ordered Cs0.5Rb0.5Se3 (P1); HSE06 hybrid DFT; formation energy referenced to the P-1 phases of CsSe3 and RbSe3: 2.666 meV/atom